The band of the rock of CH3 bonded to N (mixed with the antisymmetric N-C stretch of CH3 bonded to N; the 4th highest in wavenumber of 4 such; one mode per cell) at the reacting site after the step O-H* + SiMe2(NMe2)2 → O-SiMe2(NMe2)* + HNMe2 on OH-terminated α-cristobalite SiO2(101) with 4.9 single Si-OH groups per nm² (cell area 1.6 nm²) was studied in r²SCAN+rVV10 (remark: the product may have lower forms), where its weight of the assigned motion in the band equals 55 %.